Simulation summary

According to PET-OMAD-S+D3(BJ) (machine-learned potential), tetragonal Ba2HfSe4 (space group I4/mmm, tetragonal) (biaxial ε_∥ = +1%, (001) plane) has a volume per atom of 29.6 Å³ per atom.
According to PBEsol, tetragonal Cd2MgSTe2 (space group I-4m2, tetragonal) has a formation energy per atom of -0.59 eV atom⁻¹.